Crystal & Case & Theory & Remark & Result \\
\hline
Ru(CO)(ads) on O-precovered Ru(101̄5) with an O areal density of 11.8 × 10^14 cm⁻² & slab cell with a surface area of 1.35 nm² & rev-vdW-DF2 & the layer rearranges into a higher form than its reference, and a lower one may exist; the search may have missed a lower arrangement of the layer & shortest bond from adsorbate Ru to surface Ru 2.56 Å; Ru-C bond length within the adsorbate 1.90 Å; C-O bond length within the adsorbate 1.15 Å \\
OH-terminated α-cristobalite SiO₂(101) bearing 4.9 single Si–OH groups per square nanometer & O atom (in a molecule with no bond to the surface; bonded to C and Si; accepting an H bond from O; one of 2 alike) of intact adsorbed SiMe2(OMe)2, adsorbed at an areal density of 0.61/nm² & r2SCAN ΔSCF on r2SCAN+rVV10 geometries & its lab check passed, but had no case like this & core-level O 1s binding energy (from the vacuum level of the adsorbate-free surface, calibrated to one measured line) 538.17 eV; core-level O 1s binding-energy shift (relative to the substrate's own line) 0.20 eV; initial-state part of the O 1s shift (relative to the substrate's own line) 0.23 eV; final-state (screening) part of the O 1s shift (relative to the substrate's own line) -0.03 eV \\
wurtzite ZnO(0001) capacitor with short-circuited W(110) electrodes & d = 8 cation planes, bcc W strained onto the film lattice, single-domain state & HSE06 band edges on the r2SCAN+rVV10 line-up & this method missed its lab check; an interface reacted; sensitive to the k-mesh; a band edge is near the Fermi level in r2SCAN+rVV10, so carriers may spill into the film & electron barrier (interface that the polarization points away from) -0.37 eV; electron barrier (interface that the polarization points toward) -0.19 eV; hole barrier (interface that the polarization points away from) 2.92 eV; hole barrier (interface that the polarization points toward) 2.73 eV \\
β-gallium sesquioxide & interstitial H atom complexed with a Ca substitutional on Ga (Hᵢ–Ca_Ga), ground-state structure at each charge state q & HSEsol & not checked against measurements & lowest principal value of the elastic dipole (positive if it expands the crystal) (charge 0) 9.6 eV; middle principal value of the elastic dipole (positive if it expands the crystal) (charge 0) 17.0 eV; highest principal value of the elastic dipole (positive if it expands the crystal) (charge 0) 17.4 eV \\
zircon-type ZrSiO₄ & P substitutional on Si (P_Si), charge +1, D2d symmetry, local vibrational mode: the only one & PBEsol at r2SCAN's lattice & its lab check passed, but had no case like this; may lie within the host's longitudinal optical band & harmonic wavenumber 1106 cm-1 \\
pristine Ir(111) & ordered monolayer of the carboxylic acid C12H24O3 (R-COOH → RCOO* + ½ H2, R = 11-hydroxyundecyl), 5.24 molecules/nm², 1 per cell & optB88-vdW on rev-vdW-DF2 geometries & this kind of calculation missed its lab check; such changes were mostly too negative; noisy by about 0.05 eV & change in work function on coating -1.90 eV \\
post-reaction complex for the gas-phase ligand metathesis Nb(CH₃)₃Cl₂ + Zn(C₂H₅)₂ → Nb(C₂H₅)(CH₃)₂Cl₂ + Zn(C₂H₅)(CH₃) & singlet state & ωB97X-D3(BJ) & - & entropy at 298 K and 1 bar relative to the separated reactants -163.4 J/(mol K); total Hirshfeld charge on the first reactant's atoms -0.12 e \\
amorphous Ga-Zn mixed oxide with a molar Ga-to-Zn ratio of 2:1 & O atom (bonded to 2 Ga and 1 Zn; 3.64 Å from the defect) at an O vacancy holding two H (charge 0; as two H on metals; the missing O was bonded to 2 Ga and 1 Zn; nearest metals Ga at 1.7 Å, Zn at 1.8 Å, Ga at 2.1 Å, Ga at 3.0 Å and Ga at 3.3 Å) & HSE06 on r2SCAN geometries & such values missed their lab check; a learned potential made the glass & quadrupole coupling C_Q of ¹⁷O 5.17 MHz \\
third transition state in the aqueous cleavage of the Si-Si bond of Si(OH)-Si at a corner of a ten-atom cage cut from silicon and capped with H, as on a (111) face (a cluster model of silicon) by F⁻ with NH4⁺ & 3 further explicit waters, etchant at 1 mol/L, its parts already together, associative path; at this point: H transfer & ωB97M-V/SMD//B3LYP-D4 & - & intrinsic atomic orbital charge on the central Si 1.14 e; intrinsic atomic orbital charge on the leaving Si -0.13 e \\
the reaction 5 MoOCl4(g) + 4 Si2Cl6(g) + 17 H2(g) → Mo5Si3(s) + 5 SiCl4(g) + 24 HCl(g) + 5 H2O(g) & - & r2SCAN+rVV10//rev-vdW-DF2 & this method missed its lab check, putting depositions too far uphill & electronic reaction energy 2.66 eV; reaction free energy with each gas at 1 bar (200 °C) -2.41 eV; reaction free energy with each gas at 1 bar (300 °C) -3.63 eV; reaction free energy with each gas at 1 bar (400 °C) -4.80 eV \\
Ge(100)-(2×1), with one Cl on each dimer atom & one impact of a neutral 25 eV Ar atom, incident along the normal, on a line that passes 0.90 Å from Cl 2.0 Å above the top and 0.65 Å from Ge at the top, slab at 0 K, at the moment of the greatest force on the projectile & r2SCAN molecular dynamics & one trajectory, not a mean & force on the projectile 26.2 eV/Å; distance from the projectile to the nearest Cl atom 1.71 Å; depth of the projectile (below the host's highest atom, negative above it) -3.16 Å; kinetic energy of the projectile 11.13 eV \\
Al(CH₃)₂Cl* + CuCl* → Al(CH₃)₂Cl₂* + Cu* over the Al/Cu-terminated (101) face of theta-CuAl₂ & - & r2SCAN+rVV10//rev-vdW-DF2 & this method puts whole depositions too far uphill & reaction energy (each species adsorbed separately) 0.34 eV \\